Simulation summary

| compound | symmetry | system | theory | remark | result |
|---|---|---|---|---|---|
| TiSi₂O₆ | C2/c | Ti self-interstitial | r²SCAN with HSE06 band edges | further charges may be stable | zero phonon line (hole capture at charge +2) 3.03 eV; relaxation energy (hole capture at charge +2) 0.64 eV; mean phonon energy (hole capture at charge +2) 88 meV; lower bound on the Huang Rhys factor (hole capture at charge +2) 7.2; classical barrier to nonradiative capture (hole capture at charge +2) 2.25 eV; emission peak if radiative (hole capture at charge +2) 2.39 eV |
| Ga₂Ir₄FeMg | P4/mmm | (101)-oriented surface, outermost layer half a plane of MgFe, subsurface 2 Ir | DFT (r2SCAN) | - | moment within spheres of topmost atoms (Fe) 3.31 μB |
| Ga₃Co₄Ta | I4/mmm | (100)-oriented surface, outermost layer Ga3Co4Ta, subsurface Ga3Co4Ta | DFT (r2SCAN) | - | work function 4.65 eV |
| cuprite (cuprous oxide) | - | H-vacancy pair (Hᵢ–Vac_O) | hybrid DFT (HSE06) | the host may rearrange around H_i(-1) | binding energy (positive if they attract) (Fermi level at the conduction band's bottom) 0.63 eV |
| r-boron monosulfide | - | N incorporated on the S sublattice | hybrid DFT (HSE06) | - | transition level above valence band (0/-1) 0.81 eV; transition level below conduction band (0/-1) 2.14 eV |
| Ce₄NS₃Cl₃ | Cmc2₁ | (110)-oriented surface, outermost layer S, subsurface 2 Cl | DFT (r2SCAN) | - | surface energy 0.33 J/m² |
| rock-salt magnesium oxide | - | Sc-Al pair (Sc_Mg–Al_Mg) | hybrid DFT (HSE06) | - | binding energy (positive if they attract) (Al_Mg(+1) + Sc_Mg(+1) → Al_Mg–Sc_Mg(+2)) -0.45 eV; binding energy (positive if they attract) (Al_Mg(+1) + Sc_Mg(0) → Al_Mg–Sc_Mg(+1)) 0.05 eV |
| h-gallium telluride | - | Te vacancy defect | r²SCAN+rVV10 with HSE06 band edges | - | zero phonon line (electron capture at charge 0) 0.45 eV; relaxation energy (electron capture at charge 0) 0.33 eV; mean phonon energy (electron capture at charge 0) 12 meV; lower bound on the Huang Rhys factor (electron capture at charge 0) 28.7; classical barrier to nonradiative capture (electron capture at charge 0) 0.01 eV |
| 2H-tungsten diselenide | - | Re-Cl pair (Re_W–Cl_Se) | DFT (r2SCAN) | the donor level of Re_W is probably too deep | binding energy (positive if they attract) (Cl_Se(+1) + Re_W(+1) → Cl_Se–Re_W(+2)) -0.64 eV; binding energy (positive if they attract) (Cl_Se(+1) + Re_W(0) → Cl_Se–Re_W(+1)) 0.19 eV |
| Nb₃YS₆ | P6₃/mcm | (101̄1)-oriented surface, outermost layer Nb, subsurface S, S, Nb, S and Y | DFT (r2SCAN) | - | work function 3.78 eV |
| erbium phosphide | Fm3̄m | Ta in dilute solid solution | DFT (r2SCAN) | it replaces Er | heat of solution at saturation 1.01 eV; change of volume -18.3 Å³ per solute atom |
| Ru₃Sr₄O₁₀ | Cmce | neutral O vacancy defect, Wyckoff site 8f, x = 0, y = 0.2, z = 0.3, O-rich chemical potential | DFT (r2SCAN) | - | unrelaxed formation energy 4.19 eV; change of net moment 0.0 μB |
| ScYSe₃ | C2/m | Zr incorporated on the Y sublattice | r²SCAN+rVV10 with HSE06 band edges | - | unpaired electrons (charge +1) 0.00; unpaired electrons (charge 0) 1 |
| Sn₂AgTe₄ | R3̄m | - | r²SCAN+rVV10 | - | nearest neighbours (Ag–Te) 2.93 Å; nearest neighbours (Sn–Te) 2.94 Å |
| Pd₅Sc₆Ge | Immm | (100)-oriented surface, outermost layer Pd5Sc6Ge, subsurface Pd5Sc6Ge | DFT (r2SCAN) | - | surface energy 1.23 J/m² |
| ordered Hf₀.₅Zr₀.₅Au₂ | P4/mmm | (001)-oriented surface, outermost layer Au, subsurface Zr | DFT (r2SCAN) | - | work function 5.19 eV |
| In2AlSb3 | I-4m2 | Sb on Al's site | r²SCAN+rVV10 with HSE06 band edges | - | unpaired electrons (charge +2) 0.00; unpaired electrons (charge +1) 1; unpaired electrons (charge 0) 0.00 |
| Sm₃NaSiS₇ | P6₃ | (101̄0)-oriented surface, outermost layer half a plane of Na, subsurface S, from the bulk band edges | DFT (r2SCAN) | 4f levels left out | electron affinity 1.85 eV |
| tetragonal double perovskite GaSr₂SbO₆ | - | Ga vacancy defect | r²SCAN with HSE06 band edges | - | transition level above valence band (+3/+1) 0.69 eV; transition level below conduction band (+3/+1) 2.54 eV; transition level above valence band (+1/0) 1.10 eV; transition level below conduction band (+1/0) 2.14 eV; transition level above valence band (-2/-3) 1.53 eV; transition level below conduction band (-2/-3) 1.70 eV |
| wurtzite aluminum nitride | - | S-S pair (S_N–S_N) | DFT (r2SCAN) | - | lowest energy found relative to the nearest pair (charge +2, 4.37 Å apart) -0.27 eV |
| K₆Si₂O₇ | P2₁/c | C incorporated on the O sublattice, Wyck. 2a, frac. coords. 0 0 0 | r²SCAN with HSE06 band edges | - | unpaired electrons (charge +2) 0.00; unpaired electrons (charge +1) 1; unpaired electrons (charge 0) 2; unpaired electrons (charge -1) 1; unpaired electrons (charge -2) 0.00 |
| PtTiSi | Pnma | (210)-oriented surface, outermost layer Si, subsurface Ti | DFT (r2SCAN) | - | outer atoms move out from slab middle (Si) 0.02 Å |
| AuAlGa | Fm-3m | random alloy | DFT (r2SCAN) | - | mean nearest neighbour distances (Au–Al) 2.60 Å; mean nearest neighbour distances (Au–Ga) 2.63 Å |
| chalcopyrite ZnSiAs2 | I-42d | interstitial As, in the growth that favours it most | r²SCAN with HSE06 band edges | - | formation energy with Fermi level in mid gap 3.49 eV |
| Ba2RhN2 | I4/mmm | (110) surface, ending in Ba2RhN2 over Ba2RhN2 | DFT (r2SCAN) | - | tensile surface stress averaged over directions 1.1 N/m |
| Hf3Fe2Si3 | Cmcm | (021) surface, ending in HfFe over Si | DFT (r2SCAN) | - | outer atoms move out from slab middle (Hf) -0.19 Å; outer atoms move out from slab middle (Fe) -0.05 Å |
| MgFeC₂O₆ | P1̄ | (011)-oriented surface, outermost layer 2 O, subsurface MgFeC₂O₂, from the bulk band edges | r²SCAN+U | - | ionization potential 5.96 eV |
| Cu2MgSiTe4 | I-42m | Ho on Cu's site | hybrid DFT (HSE06) | further charges may be stable; 4f levels left out | transition level above valence band (+2/+1) 0.72 eV; transition level below conduction band (+2/+1) 0.84 eV; transition level above valence band (+1/0) 0.82 eV; transition level below conduction band (+1/0) 0.74 eV |
| Ta9VO25 | I-4 | - | DFT (r2SCAN) | - | energy of formation -3.05 eV per atom |
| PtLaCa | F4̄3m | - | DFT (r2SCAN) | - | nearest neighbours (Ca–Pt) 3.07 Å; nearest neighbours (La–Pt) 3.07 Å |
| ZrAc₂Cs₂Se₆ | C2/m | F incorporated on the Se sublattice, Wyckoff position 8j (0.21, 0.15, 0.69), chemical potential limit giving the lowest defect formation energy | r²SCAN+rVV10 with HSE06 band edges | further charges may be stable | formation energy with Fermi level in mid gap 0.66 eV |
| alpha-calcium hydride | - | Na incorporated on the Ca sublattice | DD-RSH-CAM | - | transition level above valence band (+1/-1) 1.98 eV; transition level below conduction band (+1/-1) 3.05 eV |